{"compound": "vacuum-separated ZrO2 (110) slab containing 8 cation layers and constructed from the monoclinic structure (space group P21/c)", "system": "with 3 adsorbed NH3 per face in a 39 Å² surface unit cell", "method": "r²SCAN+rVV10", "remark": "not checked against measurements", "mean bond length in cation layer 1 (counted from the surface, mean of both faces) [Å]": 2.134, "mean bond length in cation layer 2 (counted from the surface, mean of both faces) [Å]": 2.158, "mean bond length in cation layer 3 (counted from the surface, mean of both faces) [Å]": 2.141, "mean bond length in cation layer 4 (counted from the surface, mean of both faces) [Å]": 2.144}
{"compound": "unsupported 8-cation-layer (110) slab cleaved from ferroelectric o-HfO2 (Pca21)", "system": "polar axis along c, each face with 3 extra O in peroxide form per 36 Å² surface cell", "method": "r²SCAN+rVV10", "remark": "not checked against measurements", "mean bond length in cation layer 1 (counted from the face with the higher vacuum level) [Å]": 2.071, "mean bond length in cation layer 2 (counted from the face with the higher vacuum level) [Å]": 2.132, "mean bond length in cation layer 3 (counted from the face with the higher vacuum level) [Å]": 2.133, "mean bond length in cation layer 4 (counted from the face with the higher vacuum level) [Å]": 2.129, "mean bond length in cation layer 5 (counted from the face with the higher vacuum level) [Å]": 2.129, "mean bond length in cation layer 6 (counted from the face with the higher vacuum level) [Å]": 2.131}
{"compound": "vacuum-separated Hf0.5Zr0.5O2 (111) slab containing 5 cation layers and constructed from the monoclinic structure (space group P21/c)", "system": "Hf and Zr ordered in alternating planes, 2 × (O → NH) per face per 49 Å² surface cell", "method": "r²SCAN+rVV10", "remark": "not checked against measurements", "mean bond length in cation layer 1 (counted from the surface, mean of both faces) [Å]": 2.128, "mean bond length in cation layer 2 (counted from the surface, mean of both faces) [Å]": 2.135, "mean bond length in cation layer 3 (counted from the surface, mean of both faces) [Å]": 2.132}